First-principles data

HSE06 run on WV7 in I4/mmm finished: E_f = -0.02 eV/atom
PET-OMat-S (machine-learned potential) run on Fe4La3CaC4 in I4mm finished: E_f = -0.21 eV/atom
WC run on Al5Ga3Sr2 in P-4m2 finished: E_f = -0.32 eV/atom
PET-MAD-S 1.6 (machine-learned potential) run on GaAlPBi in Pmm2 finished: E_f = -0.20 eV/atom
HSE06 run on NbAg3S2Te2 in C2 finished: E_f = -0.36 eV/atom
r²SCAN run on WAlLaO6 in P312 finished: E_f = -3.07 eV/atom
vdW-DF run on InGeTe2 in R-3m finished: E_f = -0.20 eV/atom
N12 run on SrPtGe2Si in I4mm finished: E_f = -0.62 eV/atom
LDA run on NiCaCN in P4/nmm (remark: doubtful: it includes the strain energy of another functional's geometry) finished: E_f = -0.70 eV/atom
PBEsol run on Hg4MgS3Te2 in R3m finished: E_f = -0.27 eV/atom
r²SCAN run on ZnHg3S3Te in R3m finished: E_f = -0.35 eV/atom
HSE06 run on CoNi3Mn4 in Im-3m finished: E_f = -0.37 eV/atom
LDA run on HgCdMgS3 in Cm finished: E_f = -0.79 eV/atom
MACE-MPA-0 (machine-learned potential) run on LuNbO4 in Cmc21 finished: E_f = -3.19 eV/atom
optB88-vdW run on Hg4SSe2Te in R3m (remark: doubtful: it includes the strain energy of another functional's geometry) finished: E_f = -0.10 eV/atom
PBEsol run on AlPd7 in Fm-3m finished: E_f = -0.33 eV/atom
PBEsol run on Zr3CuAu2Ga3Sn3 in P-1 finished: E_f = -0.46 eV/atom
LDA run on La3YSe6 in P3m1 finished: E_f = -1.89 eV/atom
r²SCAN+D3(BJ)-ATM+SOC run on BaSe3 in C2/m (remark: doubtful: it includes the strain energy of another functional's geometry) finished: E_f = -1.17 eV/atom
LDA run on PtTiGe in P-6m2 (remark: doubtful: it includes the strain energy of another functional's geometry) finished: E_f = -0.81 eV/atom
r²SCAN run on CaSrBa2 in Cmmm finished: E_f = 0.03 eV/atom
r²SCAN run on In2LiAgSe4 in I-4 finished: E_f = -0.79 eV/atom
SCAN+rVV10 run on LaCaNO in R3m finished: E_f = -2.43 eV/atom
PBEsol run on Ba2Bi2O2Te3 in C2/m finished: E_f = -1.42 eV/atom